Calculated properties

DFT (PBEsol) gives CdMg4O5 [Cm] (remark: doubtful) a hole mass (harmonic mean over directions) of 2.268 m_e.
DFT (PBE) gives trigonal Sc5InN6 [P-3m1, no. 164] a hole mass (harmonic mean over directions) of 0.389 m_e.